* Ag₂VO(P₂O₇) in P2₁/c: r2SCAN+U electron effective mass along [001] 5.0 mₑ
* CsMnS2 in C2/c: r2SCAN+rVV10 hole effective mass along the c axis 1.1 mₑ, m_h* (⊥ bc plane) 47 mₑ
* Sc₂ZrCu₄Si₄ in Immm: r²SCAN imaginary part of the dielectric constant due to interband transitions at 3 eV 17, imaginary part of the dielectric constant due to interband transitions at 5 eV 11
* AgBrCl in Cm: r2SCAN+rVV10 DOS at E_F 0.23 per eV per atom
* C₁₀H₁₂Br₄Cl₂CuN₂O in P1̄: r2SCAN+rVV10 number of electrons in occupied 3p states per Cl atom 5.0, VBM-referenced center of mass of the occupied Cl 3p partial DOS -3.73 eV
* C₂₈H₂₀CuN₆O₈S₂ in P1̄: r2SCAN+rVV10 S NQCC (absolute value) 31.5 MHz, max. NQR freq. (S) 18.2 MHz
* Fe2O(PO4) in Pnma: r2SCAN+U spacing between the uppermost valence band and the next one of like spin 0.00 eV
* AgGa₅Te₈ in P4̄2m: r2SCAN+rVV10 effective hole mass parallel to the ab plane 0.52 mₑ, hole effective mass along the c axis 5.1 mₑ
* Ti₂Rh₃Ir₃ in Pm: r²SCAN plasma energy ħω_p 4.69 eV, rms Fermi velocity ⟨v_F²⟩^(1/2) 4.22 ×10⁵ m/s, ρλ 10.2 ×10⁻¹⁶ Ω m², ħω_p,min 4.58 eV, maximum Drude plasma frequency 4.81 eV, ρλ product along the best axis 9.83 ×10⁻¹⁶ Ω m²
* Sc2Co2Ga in Immm: r²SCAN shear modulus 48.1 GPa, Young's modulus of elasticity 127 GPa, ν 0.32, crystal density 5.87 g/cc, bulk modulus −V(∂P/∂V) 114 GPa, universal anisotropy index A^U 0.65
* C₉H₃Cl₂NO₂S in C2/c: r2SCAN+rVV10 enthalpy of formation -0.10 eV atom⁻¹
* Rb2AsF5 in Cmcm: r²SCAN electron effective mass m_e* along the a direction 1.0 mₑ, electron effective mass along the b axis 1.8 mₑ, electron effective mass along [001] 2.5 mₑ